We ran DFT-r2SCAN on the (121) surface of MgFeIr [Imma] and found that its surface energy is 1.88 J/m2.

When a (01-12)-oriented ErBiO3 surface [R3c] is calculated with r2SCAN+rVV10, the surface energy is 0.93 J/m2.

We ran DFT-r2SCAN on a (001)-oriented Sc3AuN surface [Imma] and found that its surface energy is 1.72 J/m2.

When a (110)-oriented K2ZnSnTe4 surface [I-42m] is calculated with r2SCAN+rVV10 (remark: may be polar), the surface energy is 0.67 J/m2.

We ran DFT-r2SCAN on a (010)-oriented LaV3O9 surface [P21/m] and found that its surface energy is 0.53 J/m2.

We ran DFT-r2SCAN on a (12-38)-oriented ordered PbSe0.25S0.75 surface [R-3m] and found that its surface energy is 0.27 J/m2.

When a (210)-oriented SrAuIn surface [Pnma] is calculated with DFT-r2SCAN, the surface energy is 0.68 J/m2.

We ran DFT-r2SCAN on a (110)-oriented sulvanite copper niobium selenide surface [P-43m] and found that its surface energy is 0.61 J/m2.

When a (10-11)-oriented Zr2VRe3 surface [P63/mmc] is calculated with DFT-r2SCAN, the surface energy is 3.03 J/m2.

When a (11-20)-oriented HfZr4N surface [P63/mmc] is calculated with DFT-r2SCAN, the surface energy is 1.90 J/m2.

We ran DFT-r2SCAN on a (110)-oriented Mg4ZnAl3Cr4S16 surface [P2/m] and found that its surface energy is 0.49 J/m2.

We ran DFT-r2SCAN on a (015)-oriented BaPd4B surface [Pnma] and found that its surface energy is 1.14 J/m2.

When a (101)-oriented D1a WNi4 surface (treated as non-magnetic) is calculated with DFT-r2SCAN, the surface energy is 3.10 J/m2.

When a (001)-oriented orthorhombic perovskite yttrium cobaltite surface (treated as non-magnetic) is calculated with DFT-r2SCAN, the surface energy is 1.80 J/m2.

We ran DFT-r2SCAN on a (110)-oriented NbSi surface [Immm] and found that its surface energy is 1.86 J/m2.

We ran r2SCAN+U on a (301)-oriented Rb2V3O8 surface [P4bm] (remark: may be polar) and found that its surface energy is 0.65 J/m2.